Relaxed structures from a DFT study of atomic Cl adsorbed on Si-terminated NbSi2(10-12) precovered with 3.9 SiCl per nm²

They can include metastable forms and reference structures, such as a clean host or a free molecule. Learned potentials proposed many of the starting structures, and made any amorphous part.

A slab (Cl7Nb27Si66), relaxed in rev-vdW-DF2 with the first 45 atoms held:
100
Lattice="14.3393 0 0 -4.658 10.7008 0 0 0 25" pbc="T T F"
Si 10.837 1.617 6
Si 6.56 2.243 6.037
Si -0.275 5.184 6
Si 9.787 5.81 6.037
Si 2.952 8.751 6
Si -1.325 9.377 6.037
Si 13.782 0.504 6.487
Si 2.67 4.071 6.487
Si 5.897 7.638 6.487
Nb 8.364 0.541 6.881
Si 4.105 1.081 6.863
Nb 11.592 4.108 6.881
Si 7.332 4.648 6.863
Nb 0.479 7.674 6.881
Si 10.559 8.215 6.863
Nb 0.284 2.986 7.313
Nb 3.511 6.553 7.313
Nb 6.738 10.12 7.313
Nb 1.702 0.082 7.744
Nb 4.929 3.648 7.744
Nb 8.156 7.215 7.744
Si 9.119 3.031 7.763
Si -1.993 6.598 7.763
Si 1.234 10.165 7.763
Si 12.238 1.901 8.138
Si 1.126 5.468 8.138
Si 4.353 9.035 8.138
Si 6.803 2.023 8.588
Si 2.526 2.649 8.626
Si 10.03 5.59 8.588
Si 5.753 6.216 8.626
Si -1.082 9.157 8.588
Si 8.981 9.783 8.626
Si 9.748 0.911 9.076
Si -1.364 4.478 9.076
Si 1.863 8.045 9.076
Nb 4.331 0.947 9.47
Si 0.071 1.487 9.451
Nb 7.558 4.514 9.47
Si 3.298 5.054 9.451
Nb 10.785 8.081 9.47
Si 6.525 8.621 9.451
Nb 10.589 3.393 9.901
Nb -0.523 6.96 9.901
Nb 2.704 10.526 9.901
Nb 12.011 0.486 10.328
Si 5.086 3.427 10.319
Nb 0.896 4.052 10.33
Si 8.313 7.004 10.325
Si -2.8 10.566 10.313
Nb 4.132 7.643 10.373
Si 8.239 2.284 10.702
Si 11.466 5.849 10.694
Si 0.339 9.414 10.697
Si 9.227 9.566 11.15
Si 2.781 2.427 11.152
Si 12.833 3.04 11.16
Si 6.018 5.987 11.162
Si 1.721 6.607 11.169
Si 4.976 10.244 11.166
Si 8.928 4.875 11.633
Si -2.182 8.426 11.643
Si 5.709 1.272 11.658
Nb 0.342 1.385 12.038
Nb 3.55 4.921 12.046
Nb 6.784 8.508 12.031
Si 10.448 1.911 12.231
Si -0.68 5.486 12.187
Si 2.512 9.061 12.181
Nb 3.286 0.182 12.438
Nb 6.525 3.726 12.446
Nb 9.758 7.336 12.46
Nb 7.96 0.927 12.907
Nb 11.183 4.511 12.872
Nb 0.077 8.044 12.875
Si 12.335 0.425 12.964
Si 1.13 3.902 12.987
Si 4.275 7.302 12.989
Si 4.123 2.64 13.338
Si -3.768 9.773 13.312
Si 7.338 6.23 13.362
Si 4.83 9.49 13.488
Si 12.977 2.799 13.606
Si 8.884 3.338 13.59
Si 1.752 6.227 13.613
Si -2.217 6.856 13.622
Si 0.948 10.424 13.653
Si 1.988 1.873 14.075
Si 5.241 5.352 14.099
Si 8.368 9.042 14.057
Si 6.065 1.919 14.54
Si 9.315 5.521 14.538
Si -1.795 9.072 14.527
Cl 9.049 0.019 15.22
Cl 1.461 1.816 16.085
Cl 4.686 5.307 16.102
Cl 7.919 9.011 16.085
Cl 6.495 2.198 16.554
Cl 9.654 5.798 16.566
Cl -1.471 9.332 16.561

A slab (Cl7Nb27Si66), relaxed in rev-vdW-DF2 with the first 45 atoms held:
100
Lattice="14.3393 0 0 -4.658 10.7008 0 0 0 25" pbc="T T F"
Si 10.837 1.617 6
Si 6.56 2.243 6.037
Si -0.275 5.184 6
Si 9.787 5.81 6.037
Si 2.952 8.751 6
Si -1.325 9.377 6.037
Si 13.782 0.504 6.487
Si 2.67 4.071 6.487
Si 5.897 7.638 6.487
Nb 8.364 0.541 6.881
Si 4.105 1.081 6.863
Nb 11.592 4.108 6.881
Si 7.332 4.648 6.863
Nb 0.479 7.674 6.881
Si 10.559 8.215 6.863
Nb 0.284 2.986 7.313
Nb 3.511 6.553 7.313
Nb 6.738 10.12 7.313
Nb 1.702 0.082 7.744
Nb 4.929 3.648 7.744
Nb 8.156 7.215 7.744
Si 9.119 3.031 7.763
Si -1.993 6.598 7.763
Si 1.234 10.165 7.763
Si 12.238 1.901 8.138
Si 1.126 5.468 8.138
Si 4.353 9.035 8.138
Si 6.803 2.023 8.588
Si 2.526 2.649 8.626
Si 10.03 5.59 8.588
Si 5.753 6.216 8.626
Si -1.082 9.157 8.588
Si 8.981 9.783 8.626
Si 9.748 0.911 9.076
Si -1.364 4.478 9.076
Si 1.863 8.045 9.076
Nb 4.331 0.947 9.47
Si 0.071 1.487 9.451
Nb 7.558 4.514 9.47
Si 3.298 5.054 9.451
Nb 10.785 8.081 9.47
Si 6.525 8.621 9.451
Nb 10.589 3.393 9.901
Nb -0.523 6.96 9.901
Nb 2.704 10.526 9.901
Nb 12.01 0.484 10.334
Si 5.087 3.436 10.318
Nb 0.896 4.051 10.332
Si 8.313 6.999 10.329
Nb 4.128 7.626 10.329
Si -2.794 10.57 10.321
Si 8.229 2.293 10.691
Si 11.465 5.848 10.693
Si 0.355 9.415 10.695
Si 2.776 2.429 11.155
Si 12.832 3.039 11.173
Si 6.01 6.006 11.164
Si 1.725 6.611 11.167
Si 9.233 9.563 11.15
Si 4.965 10.195 11.154
Si 5.709 1.293 11.631
Si -2.175 8.425 11.638
Si 8.924 4.854 11.651
Nb 3.56 4.943 12.049
Nb 0.336 1.38 12.056
Nb 6.783 8.525 12.071
Si 10.431 1.907 12.213
Si -0.673 5.481 12.205
Si 2.562 9.026 12.223
Nb 3.311 0.189 12.469
Nb 6.524 3.759 12.452
Nb 9.77 7.324 12.451
Nb 7.963 0.896 12.828
Nb 11.182 4.491 12.865
Si 4.397 7.476 12.936
Nb 0.082 8.053 12.868
Si 12.263 0.354 12.972
Si 1.155 3.92 12.971
Si 4.169 2.634 13.299
Si -3.728 9.771 13.294
Si 7.358 6.22 13.355
Si 12.877 2.691 13.614
Si 8.878 3.24 13.632
Si 1.777 6.255 13.607
Si -2.214 6.845 13.616
Si 1.028 10.418 13.608
Si 4.942 9.744 13.753
Si 2.003 1.912 14.067
Si 5.204 5.453 14.079
Si 8.47 9.015 14.071
Si 6.156 1.936 14.516
Si 9.306 5.442 14.537
Si -1.783 9.045 14.531
Cl 4.894 9.518 15.853
Cl 1.531 1.87 16.087
Cl 4.671 5.385 16.082
Cl 8.282 9.023 16.128
Cl 6.427 2.201 16.552
Cl 9.651 5.697 16.566
Cl -1.468 9.332 16.559
